Computed values

* indium zinc oxide (amorphous, 1 In per 3 Zn), Zn atom (bonded to 4 O; 2.43 Å from the defect) at interstitial H (charge -1; as a hydroxyl; nearest metals Zn at 2.3 Å, Zn at 2.4 Å, Zn at 2.4 Å, In at 2.7 Å and Zn at 2.8 Å): LAK on r²SCAN geometries (remark: such values missed their lab check; a learned potential made the glass; it may ionize in a larger cell; metals trap two of the electrons, and in HSE06 such forms are almost never as stable as charge +1; includes a lasting rearrangement of the glass) ⁶⁷Zn quadrupole coupling constant (C_Q) -16.1 MHz
* amorphous In-Ga-Zn oxide (In:Ga:Zn = 1:4:1), Zn atom (bonded to 5 O at 1.94 to 2.37 Å), defect-free, quenched sample 8: HSE06 on r²SCAN geometries (remark: such values missed their lab check; a learned potential made the glass; the sign means little, as η is near 1) ⁶⁷Zn quadrupole coupling constant (C_Q) -20.5 MHz
* gallium zinc oxide (amorphous, 2 Ga per 1 Zn), Zn atom (bonded to 4 O; 3.47 Å from the defect) at an O vacancy holding one H (charge +1; as H on metal; the missing O was bonded to 2 Ga and 1 Zn; nearest metals Ga at 1.9 Å, Zn at 2.0 Å, Ga at 2.5 Å, Ga at 2.5 Å and Zn at 3.5 Å): LAK on r²SCAN geometries (remark: such values missed their lab check; a learned potential made the glass; includes a lasting rearrangement of the glass) ⁶⁷Zn quadrupole coupling constant (C_Q) -22.7 MHz
* amorphous In-Ga-Zn oxide (In:Ga:Zn = 1:3:6), Zn atom (bonded to 4 O; 3.69 Å from the defect) at interstitial H (charge -1; as H on metal; nearest metals Zn at 1.7 Å, Ga at 1.7 Å, Zn at 2.5 Å, Zn at 2.9 Å and Zn at 3.1 Å): r²SCAN (remark: such values missed their lab check; a learned potential made the glass; usually not the lowest form at this charge) ⁶⁷Zn quadrupole coupling constant (C_Q) -15.6 MHz, ηQ 0.39
* amorphous In-Ga-Zn oxide (In:Ga:Zn = 2:1:3), Zn atom (bonded to 4 O; to 5 O without the defect; 2.30 Å from the defect) at an O vacancy (charge +2; the missing O was bonded to 1 Ga and 3 Zn; nearest metals Zn at 2.3 Å, Zn at 2.4 Å, Zn at 2.6 Å, Ga at 3.0 Å and Zn at 3.4 Å): LAK on r²SCAN geometries (remark: such values missed their lab check; a learned potential made the glass) ⁶⁷Zn quadrupole coupling constant (C_Q) -16.2 MHz
* a-In–Ga–Zn–O with cation ratio In:Ga:Zn = 1:1:2, Zn atom (bonded to 4 O; 3.52 Å from the defect) at an O vacancy holding two H (charge +2; as one H on metal and a hydroxyl; the missing O was bonded to 1 In, 1 Ga and 2 Zn; nearest metals Zn at 2.0 Å, Zn at 2.0 Å, In at 2.2 Å, Ga at 2.4 Å and Zn at 3.4 Å): r²SCAN (remark: such values missed their lab check; a learned potential made the glass) ⁶⁷Zn quadrupole coupling constant (C_Q) 18.3 MHz, ηQ 0.34
* amorphous In-Ga-Zn oxide (In:Ga:Zn = 1:3:2), Zn atom (bonded to 5 O; to 4 O without the defect; 3.75 Å from the defect) at interstitial H (charge -1; as H on metal; nearest metals Ga at 1.8 Å, Zn at 1.8 Å, Zn at 2.8 Å, In at 2.9 Å and Ga at 3.1 Å): LAK on r²SCAN geometries (remark: such values missed their lab check; a learned potential made the glass; usually not the lowest form at this charge) ⁶⁷Zn quadrupole coupling constant (C_Q) 23.3 MHz
* indium zinc oxide (amorphous, 1 In per 2 Zn), Zn atom (bonded to 5 O; 2.09 Å from the defect) at an O vacancy (charge +2; the missing O was bonded to 1 In and 3 Zn; nearest metals Zn at 2.0 Å, Zn at 2.1 Å, Zn at 2.5 Å, In at 2.8 Å and In at 2.9 Å): LAK on r²SCAN geometries (remark: such values missed their lab check; a learned potential made the glass; includes a lasting rearrangement of the glass) ⁶⁷Zn quadrupole coupling constant (C_Q) 17.7 MHz
* indium zinc oxide (amorphous, 1 In per 5 Zn), Zn atom (bonded to 4 O; to 3 O without the defect; 3.71 Å from the defect) at interstitial H (charge -1; as H on metal; nearest metals Zn at 1.7 Å, Zn at 1.7 Å, Zn at 1.7 Å, Zn at 3.3 Å and Zn at 3.4 Å): r²SCAN (remark: such values missed their lab check; a learned potential made the glass; usually not the lowest form at this charge) ⁶⁷Zn quadrupole coupling constant (C_Q) 26.2 MHz, ηQ 0.21
* amorphous Ga-Zn oxide (Ga:Zn = 1:5), Zn atom (neighbours O at 1.90, 1.94, 1.98 and 2.11 Å; nearest metal Zn at 2.92 Å; 2.33 Å from the defect) at interstitial H (charge +1; as a hydroxyl; nearest metals Zn at 2.3 Å, Zn at 2.4 Å, Zn at 2.4 Å, Ga at 2.6 Å and Zn at 3.1 Å): HSE06 on r²SCAN geometries (remark: such values missed their lab check; a learned potential made the glass; includes a lasting rearrangement of the glass) ⁶⁷Zn quadrupole coupling constant (C_Q) 22.0 MHz, ηQ 0.79
* gallium zinc oxide (amorphous, 1 Ga per 1 Zn), Zn atom (bonded to 4 O at 1.89 to 2.22 Å), non-defective cell, melt-quench realization 7: HSE06 on r²SCAN geometries (remark: such values missed their lab check; a learned potential made the glass) ⁶⁷Zn quadrupole coupling constant (C_Q) 46.0 MHz
* amorphous In-Zn oxide (In:Zn = 2:1), Zn atom (bonded to 4 O at 1.94 to 2.01 Å), defect-free, quenched sample 3: HSE06 on r²SCAN geometries (remark: such values missed their lab check; a learned potential made the glass) ⁶⁷Zn quadrupole coupling constant (C_Q) 7.6 MHz
* indium zinc oxide (amorphous, 5 In per 1 Zn), Zn atom (neighbours O at 1.90, 1.92 and 1.95 Å; H at 1.74 Å; nearest metal In at 2.84 Å; 1.74 Å from the defect) at interstitial H (charge -1; as H on metal; nearest metals Zn at 1.7 Å, In at 2.2 Å, In at 2.4 Å, Zn at 3.1 Å and In at 3.1 Å): r²SCAN (remark: such values missed their lab check; a learned potential made the glass; usually not the lowest form at this charge; includes a lasting rearrangement of the glass; the sign means little, as η is near 1) ⁶⁷Zn quadrupole coupling constant (C_Q) -19.7 MHz, ηQ 0.98
* a-In–Ga–Zn–O with cation ratio In:Ga:Zn = 5:1:6, Zn atom (bonded to 5 O; to 4 O without the defect; 3.78 Å from the defect) at interstitial H (charge -1; as H on metal; nearest metals Zn at 1.6 Å, In at 2.6 Å, Zn at 2.7 Å, Ga at 3.1 Å and Zn at 3.1 Å): LAK on r²SCAN geometries (remark: such values missed their lab check; a learned potential made the glass; usually not the lowest form at this charge; includes a lasting rearrangement of the glass) ⁶⁷Zn quadrupole coupling constant (C_Q) -14.4 MHz
* a-In–Ga–Zn–O with cation ratio In:Ga:Zn = 2:3:1, Zn atom (bonded to 3 O; to 4 O without the defect; 3.19 Å from the defect) at interstitial H (charge -1; as a hydroxyl; nearest metals Ga at 2.3 Å, In at 2.8 Å, In at 2.8 Å, In at 2.9 Å and Ga at 2.9 Å): r²SCAN (remark: such values missed their lab check; a learned potential made the glass; metals trap two of the electrons, and in HSE06 such forms are almost never as stable as charge +1; includes a lasting rearrangement of the glass) ⁶⁷Zn quadrupole coupling constant (C_Q) 7.7 MHz, ηQ 0.89
* a-In–Ga–Zn–O with cation ratio In:Ga:Zn = 2:1:2, Zn atom (bonded to 5 O; to 4 O without the defect; 3.80 Å from the defect) at an O vacancy (charge +2; the missing O was bonded to 3 In; nearest metals In at 2.3 Å, In at 2.4 Å, In at 2.5 Å, Zn at 3.2 Å and In at 3.4 Å): HSE06 on r²SCAN geometries (remark: such values missed their lab check; a learned potential made the glass; includes a lasting rearrangement of the glass) ⁶⁷Zn quadrupole coupling constant (C_Q) 20.6 MHz
* gallium zinc oxide (amorphous, 1 Ga per 2 Zn), Zn atom (bonded to 4 O; 2.66 Å from the defect) at interstitial H (charge +1; as a hydroxyl; nearest metals Zn at 2.4 Å, Ga at 2.4 Å, Zn at 2.5 Å, Zn at 2.7 Å and Ga at 2.9 Å): HSE06 on r²SCAN geometries (remark: such values missed their lab check; a learned potential made the glass) ⁶⁷Zn quadrupole coupling constant (C_Q) 24.8 MHz
* gallium zinc oxide (amorphous, 5 Ga per 1 Zn), Zn atom (bonded to 4 O; 3.02 Å from the defect) at interstitial H (charge -1; as H on metal; nearest metals Ga at 1.6 Å, Ga at 2.3 Å, Ga at 2.8 Å, Ga at 2.9 Å and Zn at 3.0 Å): r²SCAN (remark: such values missed their lab check; a learned potential made the glass; usually not the lowest form at this charge; the sign means little, as η is near 1) ⁶⁷Zn quadrupole coupling constant (C_Q) 11.4 MHz, ηQ 0.94
* a-In–Ga–Zn–O with cation ratio In:Ga:Zn = 2:1:1, Zn atom (bonded to 4 O; 3.44 Å from the defect) at an O vacancy with one H 3.1 Å away (charge -1; as H on metal; the missing O was bonded to 1 Ga and 2 Zn; the metals nearest to the vacant site are Zn at 1.6 Å, Ga at 1.6 Å, Zn at 2.2 Å, Zn at 2.6 Å and In at 3.3 Å): HSE06 on r²SCAN geometries (remark: such values missed their lab check; a learned potential made the glass; the structure isn't a minimum in HSE06; it may ionize in a larger cell; metals trap two of the electrons, and in HSE06 such forms are almost never as stable as charge +1) ⁶⁷Zn quadrupole coupling constant (C_Q) -10.9 MHz
* a-In–Ga–Zn–O with cation ratio In:Ga:Zn = 3:1:1, Zn atom (bonded to 4 O at 1.93 to 2.05 Å), non-defective cell, melt-quench realization 7: HSE06 on r²SCAN geometries (remark: such values missed their lab check; a learned potential made the glass) ⁶⁷Zn quadrupole coupling constant (C_Q) -20.5 MHz
* amorphous In-Ga-Zn oxide (In:Ga:Zn = 10:1:1), Zn atom (bonded to 5 O; 2.63 Å from the defect) at an O vacancy holding one H (charge -1; as H on metal; the missing O was bonded to 4 In; nearest metals In at 2.0 Å, In at 2.4 Å, Zn at 2.6 Å, In at 2.8 Å and In at 2.8 Å): r²SCAN (remark: such values missed their lab check; a learned potential made the glass; it may ionize in a larger cell; metals trap two of the electrons, and in HSE06 such forms are almost never as stable as charge +1; includes a lasting rearrangement of the glass) ⁶⁷Zn quadrupole coupling constant (C_Q) 16.0 MHz, ηQ 0.58
* amorphous In-Ga-Zn oxide (In:Ga:Zn = 3:2:1), Zn atom (bonded to 4 O; 3.20 Å from the defect) at interstitial H (charge -1; as H on metal; nearest metals In at 1.8 Å, In at 1.9 Å, In at 2.7 Å, In at 3.0 Å and Zn at 3.2 Å): HSE06 on r²SCAN geometries (remark: such values missed their lab check; a learned potential made the glass; usually not the lowest form at this charge; the sign means little, as η is near 1) ⁶⁷Zn quadrupole coupling constant (C_Q) -13.3 MHz
* indium zinc oxide (amorphous, 1 In per 1 Zn), Zn atom (bonded to 4 O at 1.92 to 2.07 Å), non-defective cell, melt-quench realization 5: HSE06 on r²SCAN geometries (remark: such values missed their lab check; a learned potential made the glass; the sign means little, as η is near 1) ⁶⁷Zn quadrupole coupling constant (C_Q) -18.6 MHz
* amorphous InGaZnO4 (cooled at 3 K/ps), Zn atom (neighbours O at 1.97, 1.99 and 2.02 Å; H at 1.66 Å; nearest metal Zn at 3.02 Å; 1.66 Å from the defect) at an O vacancy holding one H (charge -1; as H on metal; the missing O was bonded to 2 In and 2 Zn; nearest metals In at 1.7 Å, Zn at 1.9 Å, In at 2.1 Å, Zn at 2.4 Å and Ga at 3.4 Å): LAK on r²SCAN geometries (remark: such values missed their lab check; a learned potential made the glass; it may ionize in a larger cell; metals trap two of the electrons, and in HSE06 such forms are almost never as stable as charge +1) ⁶⁷Zn quadrupole coupling constant (C_Q) 14.6 MHz, ηQ 0.24